{"compound": "In2AlGa3Te5Se", "space_group": "Cm, no. 8", "method": "HSE06+D3", "excess enthalpy over a mechanical mixture of Cm In2Ga4Te5Se and Cm In2Al4Te5Se [meV/atom]": 0.324}